Ag3SiTe4 in #121, Se_Te, sublattice concentration 1/16
functional: DFT (r2SCAN)
substitutional energy: -0.3 eV

Ba2BiSb3 (barium bismuth antimonide) in #12
functional: MACE-MPA-0 (machine-learned potential)
remark: doubtful
incompressibility: 37 GPa

AlB2P2As(100) slab in #119, film 8.6 angstroms in thickness
functional: hybrid DFT (HSE06)
calculated electronic band gap: 0.0 eV

Nb-Pt-Al compound NbPt12Al3 in #123, neutral V_Al (site 2 of 2), 32-atom cell, chemical potentials of the pure elements
functional: PET-MAD-S 1.6 (machine-learned potential)
ΔEf: 3.3 eV

Ni3PtGeSi3 in #146
functional: mBEEF
N(E) within ~0.4 eV of EF: 0.378 states/eV per atom

Ti-Fe-Al compound TiFe2Al in #123
functional: DFT (r2SCAN)
remark: doubtful: the average over energy may be far from the value at the Fermi level itself, and can even change the other way
near-EF spin polarization: -69.52 %

Ba-In-Al compound Ba2In5Al3 in #115, neutral V_In (site 3 of 4), 30-atom cell, chemical potentials of the pure elements
functional: r²SCAN+SOC
remark: doubtful: it includes the strain energy of another functional's geometry
ΔEf: 1.3 eV

La2MgSiO6(100) slab in #87, film 8.0 angstroms in thickness
functional: optPBE-vdW
remark: doubtful: it includes the strain energy of another functional's geometry
E_surf: 1.3 J/m2